First-principles data

We ran PBE0-D3(BJ)//ωB97X-D3(BJ) on the gas-phase dissociative ionization e⁻ + Nb(NtBu)F2 → NbF2 + NtBu⁺ (rearranged) + 2 e⁻ (remark: not checked against measurements) and found that its thermochemical threshold energy at 0 K is 10.95 eV.